Computed values

[B2GP-PLYP-D3(BJ)//ωB97X-D3(BJ)] dissociative electron attachment to gas-phase InFCl₂ yielding F⁻ and InCl₂ (remark: not checked against measurements): thermochemical threshold energy at 0 K = 1.05 eV
[r2SCAN+rVV10] pseudomorphic Al film on V(100), 2 ML film (remark: the slab's magnetism may be an artefact): work function = 4.24 eV, shortest distance from the first layer to substrate V = 2.63 Å, Bader charge per atom of the first layer = -0.10 e, magnitude of the top layer's Hirshfeld spin moment per atom = 0.00 μB
[r2SCAN] Nb at the Σ11 (332)[11̄0] STGB in bcc Mo, area per solute atom of 0.93 nm² (remark: not checked against measurements): free-surface segregation energy from a substitutional site in bulk Mo (negative if bound) (solute left where the cleavage finds it) = -0.08 eV
[r2SCAN+rVV10] Ba-doped anatase TiO₂ with 1 Ba substituting for Ti and 1 oxygen vacancy per 12 formula units, minimum-energy configuration among those examined, symmetry P1, at zero applied stress (remark: not checked against measurements; the anatase cell is partly reconstructed): mean bond length of Ti = 1.922 Å, effective coordination number of Ti = 5.3, mean bond length of Ba = 2.659 Å, effective coordination number of Ba = 5.8
[r2SCAN] amorphous indium gallium zinc oxide with an atomic ratio of In:Ga:Zn = 2:1:1, In atom (bonded to 5 O at 2.04 to 2.19 Å), pristine, quenched model 5 (remark: such values missed their lab check, which had only other elements; a learned potential made the glass): quadrupole coupling C_Q of ¹¹⁵In = 258 MHz, field-gradient asymmetry η = 0.66
[RPBE] S-doped Ag Σ5 (310)[001] symmetric tilt grain boundary (fcc), area per solute atom of 1.07 nm² (remark: the same calculation in r2SCAN missed its lab check): segregation energy from a substitutional site in bulk Ag (negative if bound) (most stable site) = -0.51 eV
[HSE06] an O vacancy near the interface of SiO2 on Si(001), 0.0 Å into the Si from interface 1, total charge 0, reaction: Si-Si + HF → Si-F + H-Si (remark: one path at one site in one model; an end point may not be fully relaxed; the reactants have a lower arrangement; not checked against measurements): energy of the initial state relative to the neutral site alone and HF in the gas = 0.12 eV
[r2SCAN] interstitial B at the Σ5 (210)[001] symmetric tilt grain boundary in CsCl-type NiAl, most stable site, one solute atom per 0.73 nm²: shortest B-Ni distance from the solute = 2.06 Å, shortest B-Al distance from the solute = 2.16 Å, Bader charge of the B solute = -1.32 e, Voronoi volume of the B solute = 8.0 Å³
[r2SCAN] rutile tin dioxide, Na-for-Sn substitution (Na_Sn): Bader charge of the Na atom (defect charge 0) = 0.86 e, Bader charge of the Na atom (defect charge -1) = 0.87 e, Bader charge of the Na atom (defect charge -3) = 0.87 e
[RPBE on r2SCAN+rVV10 geometries] tetragonal P4mm BaTiO₃(001) slab between two TiC(001) contacts held at the same potential, 16 cation planes thick, ending in TiO2 below and BaO above, rock-salt TiC strained to fit the film, abrupt single-domain model (remark: not checked against measurements; the electrode is strained by up to 8.2%; a band edge may be pinned at the Fermi level; sensitive to the k-mesh; carriers spilled into the film in r2SCAN+rVV10, so barriers and fields reflect a pinned band edge, not the interface; such voltages were far off in lab checks, mostly with the wrong sign): built-in voltage (top electron barrier minus bottom, at zero displacement field) = -0.23 V
[r2SCAN + Boltzmann transport with a constant relaxation time] LaHg₃ (#194), r2SCAN-relaxed structure (remark: this method missed its lab check on Hall coefficients for a constant mean free path; the mean Hall coefficient's sign depends on the scattering that is assumed): ordinary weak-field Hall coefficient at 295 K (negative if electron-like) (field along a) = -1.66 ×10⁻¹⁰ m³/C, ordinary weak-field Hall coefficient at 295 K (negative if electron-like) (field along c) = -0.960 ×10⁻¹⁰ m³/C, ordinary weak-field Hall coefficient at 295 K (negative if electron-like) (averaged over directions) = -1.43 ×10⁻¹⁰ m³/C
[r2SCAN-D4//ωB97X-D3(BJ)] gas-phase dissociative electron attachment e⁻ + TiMeF → TiF + CH3⁻ (remark: not checked against measurements): thermochemical threshold energy at 0 K = 2.74 eV
[LAK on r2SCAN geometries] amorphous indium-zinc oxide (1:1 In:Zn), O atom (bonded to 2 In and 2 Zn; 3.98 Å from the defect) at interstitial H (charge -1; as H on metal; nearest metals In at 2.0 Å, In at 2.0 Å, Zn at 2.8 Å, In at 2.9 Å and In at 3.8 Å) (remark: such values missed their lab check; a learned potential made the glass; usually not the lowest form at this charge): quadrupole coupling C_Q of ¹⁷O = 1.84 MHz
[r2SCAN+rVV10] unsupported 6-cation-layer Hf₀.₅Zr₀.₅O₂ (100) slab cleaved from the antipolar Pbca phase, cations ordered in alternating Hf and Zr planes, 4 H₂O added to each face of the 27 Å² surface cell, Miller indices for a 10.0 × 5.2 × 5.1 Å cell (remark: not checked against measurements): spacing between cation layers 1 and 2 (counted from the surface, mean of both faces) = 2.307 Å, spacing between cation layers 2 and 3 (counted from the surface, mean of both faces) = 2.697 Å, spacing between cation layers 3 and 4 (counted from the surface, mean of both faces) = 2.314 Å
[PBE0-D3(BJ)] gas-phase reaction LaBr → La + Br (remark: a ground state's spin is unsure): La-Br distance to the leaving ligand in the reactant = 2.670 Å, total Wiberg-Mayer bond order to the leaving ligand = 1.24, relaxed force constant of the bond that breaks = 152 N/m, Bader charge on the leaving ligand in the reactant = -0.68 e, electronic dissociation energy to unrelaxed fragments = 460 kJ/mol
[a collision-limit estimate on ωB97M(2)//PBE0-D3(BJ)] gas-phase reaction HfCpH3 → HfCpH2 + H (remark: not checked against measurements): log10 of an upper bound on the high-pressure rate constant in s⁻¹ (200 °C) = -18.7, log10 of an upper bound on the high-pressure rate constant in s⁻¹ (300 °C) = -12.3, log10 of an upper bound on the high-pressure rate constant in s⁻¹ (400 °C) = -7.8
[HSE06] θ-Al2O3 (C2/m), Hf on Al's site, in its lowest form at each charge (remark: not checked against measurements): transition level above valence band (+1/0) = 5.66 eV, pressure coefficient of the transition level's height above the valence band (+1/0) = 6 meV/GPa, pressure coefficient of the transition level's depth below the conduction band (+1/0) = 40 meV/GPa
[HSE06 on r2SCAN+rVV10 geometries] ZrO₂ (polar orthorhombic Pca2₁) doped with La on 12.5% of the cation sublattice and charge-balanced by vacancies on 3.12% of O sites, (001) film, 0% epitaxial strain, one Zr₂₈La₄O₆₂ SQS supercell (remark: not checked against measurements; the polar phase is strongly distorted): computed band gap (counting any defect levels) = 5.16 eV
[HSE06 + Boltzmann transport with a constant mean free path] HfRuSi (#46), relaxed using the r2SCAN functional, c the shortest axis and b the longest (remark: the same calculation in r2SCAN missed its lab check; so anisotropic that a polycrystal's value can lie far from the mean): ordinary weak-field Hall coefficient at 295 K (negative if electron-like) (field along a) = 13.2 ×10⁻¹⁰ m³/C, ordinary weak-field Hall coefficient at 295 K (negative if electron-like) (field along b) = 7.40 ×10⁻¹⁰ m³/C, ordinary weak-field Hall coefficient at 295 K (negative if electron-like) (field along c) = -7.64 ×10⁻¹⁰ m³/C, ordinary weak-field Hall coefficient at 295 K (negative if electron-like) (averaged over directions) = 4.33 ×10⁻¹⁰ m³/C
[optB88-vdW//rev-vdW-DF2] cyclo[CH₂CH₂CH₂CH₂CH₂CH₂]* on Si-terminated tetragonal MoSi₂(112) (remark: the same calculation in rev-vdW-DF2 missed its lab check on binding energies): harmonic free energy of adsorption at 10 Pa (200 °C) = 0.55 eV, harmonic free energy of adsorption at 10 Pa (300 °C) = 0.77 eV, harmonic free energy of adsorption at 10 Pa (400 °C) = 0.99 eV
[r2SCAN+rVV10] (2×1) reconstruction of clean Si(001), reaction SnCl2(g) → SnCl2* (addition to dangling bonds; the Sn atom bridges the two sites) at neighbouring atoms of two dimers in one row (bare Si and bare Si), cell area 2.36 nm² (remark: other bonds change too): zero-point correction to the reaction energy (from the separated reactants to the product) = 0.04 eV
[r2SCAN] amorphous gallium-zinc oxide (5:1 Ga:Zn), Ga atom (neighbours O at 1.81, 1.86 and 1.87 Å; H at 1.65 Å; nearest metal Ga at 2.72 Å; 1.65 Å from the defect) at an O vacancy holding one H (charge 0; as H on metal; the missing O was bonded to 2 Ga and 1 Zn; nearest metals Ga at 1.8 Å, Zn at 2.0 Å, Ga at 2.2 Å, Ga at 2.6 Å and Ga at 2.8 Å) (remark: not checked against measurements; a learned potential made the glass; this method's Ga and In couplings were 30 to 70% too small in two measured radicals; the isotropic part lacks core polarization; this form is never the stable one in HSE06): isotropic ⁶⁹Ga hyperfine coupling = 59.9 MHz, principal ⁶⁹Ga hyperfine value (smallest in size) = 46.1 MHz, principal ⁶⁹Ga hyperfine value (middle in size) = 47.3 MHz, principal ⁶⁹Ga hyperfine value (largest in size) = 86.3 MHz
[PBE0-D3(BJ)/SMD//B3LYP-D4] aqueous cleavage of the Si-Sb bond of SiH2(OH)-SbH2 (a cluster model of antimony-doped silicon) by F⁻, 3 additional explicit H₂O, etchant at 1 mol L⁻¹, associative reaction path (remark: this method missed its lab check): Gibbs energy of the reactant complex relative to the separated reactants (25 °C) = 17.2 kJ/mol, Gibbs energy of the first transition state relative to the separated reactants (Si-F forms, 25 °C) = 46.7 kJ/mol, Gibbs energy of the first intermediate relative to the separated reactants (adduct, 25 °C) = 19.9 kJ/mol, Gibbs energy of the second transition state relative to the separated reactants (Si-Sb breaks, 25 °C) = 33.6 kJ/mol, Gibbs energy of the second intermediate relative to the separated reactants (with the bond broken and a new group on the center, 25 °C) = 13.2 kJ/mol, Gibbs energy of the third transition state relative to the separated reactants (H transfer, 25 °C) = 25.3 kJ/mol
[HSE06] substitutional fluorine impurity (F_O) in low-density (5.53 g cm⁻³) amorphous InGaZnO₄, at the oxygen site bound to gallium at 1.81 and 1.90 Å and to indium at 2.14 Å before defect formation (remark: a learned potential made the glass; not checked against measurements; one site in one model; includes a lasting rearrangement of the glass): transition level below conduction band (+1/-1) = -0.83 eV
[HSE06 on r2SCAN geometries] HfO2 (P21/c), baddeleyite structure, axes a < b < c, β = 100°, in hydrostatic tension (remark: on a coarse k-mesh that may miss the band edges): band gap (at r2SCAN's highest stress) = 5.95 eV
[ωB97M-V//ωB97X-D3(BJ)] gas-phase ion-pair formation e⁻ + Ru(dmbd)(CO)3 → Ru(CO)3⁻ + dmbd⁺ + e⁻, dmbd: 2,3-dimethylbutadiene (remark: not checked against measurements): thermochemical threshold energy at 0 K = 9.67 eV
[vdW-DF2] TiCl₄/TaC(100), clean surface, intact molecule, surface coverage 0.78 nm^-2: shortest bond from adsorbate Ti to surface C = 2.00 Å
[r2SCAN] amorphous indium gallium zinc oxide with an atomic ratio of In:Ga:Zn = 3:1:2, In atom (bonded to 6 O at 2.14 to 2.23 Å), pristine, quenched model 7 (remark: such values missed their lab check, which had only other elements; a learned potential made the glass; the sign means little, as η is near 1): quadrupole coupling C_Q of ¹¹⁵In = -112 MHz, field-gradient asymmetry η = 0.94
[rev-vdW-DF2//r2SCAN+rVV10] clean (100) surface of NiO, etch step HCl(g) → Cl (on 1 Ni) + H (on 1 O) (HCl splitting its H-Cl bond, starting over Ni and O), 1.38 nm² supercell (remark: not checked against measurements; no Hubbard U): reaction energy (from the separated reactants to the product) = -1.10 eV
[detailed balance with unit sticking on r2SCAN+rVV10//rev-vdW-DF2] HCN on Al/Ir-terminated IrAl(110) (remark: the same calculation in rev-vdW-DF2 missed its lab check on binding energies): log10 of the desorption rate constant in s⁻¹ (200 °C) = 0.8, log10 of the desorption rate constant in s⁻¹ (300 °C) = 3.6, log10 of the desorption rate constant in s⁻¹ (400 °C) = 5.5
[rev-vdW-DF2] *Al(CH₃)₂Cl₂ + *Rh(CO)₂ → *Rh(CH₃)(CO)₂ + *Al(CH₃)Cl₂ on the mixed Al/Rh-terminated RhAl(110) surface (remark: this method puts whole depositions too far uphill): reaction energy (each species adsorbed separately) = -0.13 eV
[harmonic transition-state theory on RPBE//rev-vdW-DF2] SiClI* → SiCl* + I* on Ni/Si-terminated NiSi(111) (remark: the surface itself rearranges; a bond is so stretched that an adsorbate may be little more than its pieces; the saddle has no imaginary mode on a rigid slab; the barrier may be too low, as DFT didn't follow the whole path): log10 of the forward rate constant in s⁻¹ (200 °C) = 11.9, log10 of the forward rate constant in s⁻¹ (300 °C) = 11.9, log10 of the forward rate constant in s⁻¹ (400 °C) = 11.9